[DFT-PBEsol] alpha-cristobalite SiO2 (101) surface carrying 4.9 × 10¹⁴ single silanols/cm², band of the antisymmetric Hf-Cl stretch of Cl bonded to Hf (mixed with the torsion of OH bonded to Si; one mode per cell) at the reacting site before the step O-HfCl3* + N2H4 → O-HfCl2(NHNH2)* + HCl (earlier: HfCl4 binds at O-H and loses Cl as HCl), simulation cell of 1.6 nm² (remark: not checked against measurements; less sure, as it couples to atoms that were held; rough, from few k-points): infrared intensity (per cell, summed over both in-plane directions) = 230 km/mol
[rev-vdW-DF2] β-Si3N4(0001) (NH2: 6.0 nm⁻², NH: 6.0 nm⁻²), band of the N-H stretch of hydrogen-bonded NH bonded to two Si (the higher in wavenumber of 2 such; one mode per cell) at the reacting site after the step N-H* + SiMe3Cl → N-SiMe2Cl* + CH4, simulation cell of 1.5 nm² (remark: not checked against measurements; the product may have lower forms): infrared intensity (per cell, field normal to the surface) = 22 km/mol
[DFT-PBEsol] bare silicon (001) surface with a 2×1 reconstruction, band of the bend of SiH bonded to three Si (2 modes per cell) at the reacting site after the step Si2H6(g) → Si2H5* + H* (at the two atoms of one dimer (bare Si and bare Si)), simulation cell of 2.4 nm² (remark: not checked against measurements; the product may have lower forms; rough, from few k-points): infrared intensity (per cell, summed over both in-plane directions) = 530 km/mol
[rev-vdW-DF2] hydroxylated alpha-Al2O3 (0001) carrying 15.3 × 10¹⁴ bridging OH/cm², band of the antisymmetric C-H stretch of CH3 bonded to Si (6 modes per cell) at the reacting site after the step O-H* + SiMe3Cl → O-SiMe3* + HCl, simulation cell of 1.4 nm² (remark: not checked against measurements; the product may have lower forms): infrared intensity (per cell, field normal to the surface) = 26 km/mol